Computed values

ordered Mg0.375Hg0.375Zn0.25Se [#35]
functional: r²SCAN
remark: without LO-TO splitting
highest phonon wavenumber at q = 0 (without LO–TO splitting): 307 1/cm